[DFT (r2SCAN)] an O vacancy with added F near the interface of Al2O3 on Si(001), 0.2 Å into the amorphous Al2O3 from interface 1, the upper (001) face of Si against Al2O3 (remark: one site in one model; not checked against measurements): F binding energy at fixed charge state q = 0 (free-atom reference, positive = bound) = 4.03 eV, energy gained on binding a free fluorine atom when the Fermi level lies at the valence band maximum of silicon = 4.82 eV, F detachment energy to a free atom (electron chemical potential at Si midgap, positive if bound) = 4.45 eV, dissociation energy to release a free F atom with the Fermi level at the CBM of Si (positive if bound) = 4.55 eV
[hybrid DFT (HSE06)] Ga dangling bond (backed by two As and one O) with added F near the interface of Al2O3 on cation-terminated In0.5Ga0.5As(001), 0.3 Å into In₀.₅Ga₀.₅As from its cation-terminated (001) underside, which forms interface 2 with Al₂O₃ (remark: one site in one model; the site was built around H, so may be tight; a lower structure may be missing; the passivant also bonds to other atoms; not checked against measurements): F binding energy at fixed charge state q = 0 (free-atom reference, positive = bound) = 5.38 eV, F binding energy Eb (free-atom reference, EF at the In₀.₅Ga₀.₅As VBM, positive = bound) = 4.21 eV, BE w.r.t. free F atom (positive = bound, midgap EF in In₀.₅Ga₀.₅As) = 4.46 eV, BE w.r.t. free F atom (positive = bound, EF at In₀.₅Ga₀.₅As CB edge) = 4.72 eV
[DFT (r2SCAN)] Si dangling bond (backed by two N and one O) with added F near the interface of Si2N2O on Si(001), 3.4 Å into the a-Si₂N₂O from interface 2 (remark: one site in one model; the site was built around H, so may be tight; a lower structure may be missing; not checked against measurements): F binding energy at fixed charge state q = 0 (free-atom reference, positive = bound) = 6.01 eV, energy gained on binding a free fluorine atom when the Fermi level lies at the valence band maximum of silicon = 4.66 eV, F detachment energy to a free atom (electron chemical potential at Si midgap, positive if bound) = 5.04 eV, dissociation energy to release a free F atom with the Fermi level at the CBM of Si (positive if bound) = 5.42 eV
[HISS] O vacancy with added F near the amorphous HfO₂/amorphous InGa₃Zn₂O₈ interface, 0.7 Å into the a-InGa₃Zn₂O₈ from interface 1 (remark: one site in one model; not checked against measurements): binding energy with respect to atomic F (positive = exothermic binding) at EF = EC of amorphous InGa₃Zn₂O₈ = 4.74 eV
[DFT (r2SCAN)] an O vacancy with added F near the interface of amorphous SiO2 on amorphous InGaZnO4 (model 2), 2.3 Å into the amorphous InGaZnO4 from interface 1 (remark: one site in one model; not checked against measurements): F binding energy at fixed charge state q = +1 (free-atom reference, positive = bound) = 6.07 eV
[DFT (r2SCAN)] O vacancy with added F near the amorphous Al₂O₃/amorphous In₃GaZn₂O₈ interface, 5.2 Å into the a-Al₂O₃ from interface 1 (remark: one site in one model; not checked against measurements): F binding energy at fixed charge state q = +1 (free-atom reference, positive = bound) = 7.43 eV
[HISS] O vacancy with added F near the amorphous HfO₂/amorphous In₂O₃ interface, 0.6 Å into the a-In₂O₃ from interface 1 (remark: one site in one model; not checked against measurements): F binding energy at fixed charge state q = +1 (free-atom reference, positive = bound) = 5.69 eV, binding energy with respect to atomic F (positive = exothermic binding) at EF = EC of amorphous In₂O₃ = 5.17 eV
[hybrid DFT (HSE06)] Si dangling bond (backed by two O and one Si) with added F near the interface of SiO2 on Si0.75Ge0.25(110) strained to Si, 1.4 Å into the a-SiO₂ from interface 1 (remark: one site in one model; the site was built around H, so may be tight; a lower structure may be missing; not checked against measurements): F binding energy at fixed charge state q = 0 (free-atom reference, positive = bound) = 6.52 eV, F binding energy Eb (free-atom reference, EF at the Si₀.₇₅Ge₀.₂₅ VBM, positive = bound) = 6.17 eV, BE w.r.t. free F atom (positive = bound, midgap EF in Si₀.₇₅Ge₀.₂₅) = 6.52 eV, BE w.r.t. free F atom (positive = bound, EF at Si₀.₇₅Ge₀.₂₅ CB edge) = 6.52 eV